First-principles data

Q: What does PBE0-D3(BJ) give for gaseous TiCp2HMe?
A: The dipole moment is 1.81 D, the HOMO energy is -6.81 eV, the computed HOMO-LUMO gap is 5.30 eV, the zero-point energy is 557.7 kJ/mol, the standard entropy at 298 K is 441 J/(mol K) and the harmonic wavenumber of the strongest infrared band is 1704 cm-1.

Task: estimate the PBE0-D3(BJ) result for gaseous Co(C2H4)(CO)2(NO).
Answer: dipole moment 2.11 D, HOMO energy -6.64 eV, computed HOMO-LUMO gap 4.92 eV, zero-point energy 205.7 kJ/mol, standard entropy at 298 K 425 J/(mol K) and harmonic wavenumber of the strongest infrared band 1895 cm-1

Q: What does ωB97X-D3(BJ) give for gaseous Ti(SiF3)F3?
A: The dipole moment is 1.82 D.

Q: What does ωB97X-D3(BJ) give for gaseous RuHCp(CO)2?
A: The dipole moment is 3.16 D.